| compound | symmetry | functional | mean atoms-in-molecules (AIM) charge on Li [e] | mean atoms-in-molecules (AIM) charge on Co [e] | mean atoms-in-molecules (AIM) charge on Ge [e] |
|---|---|---|---|---|---|
| LiCo2Ge | Fm-3m | DFT-r2SCAN | 0.82 | -0.29 | -0.25 |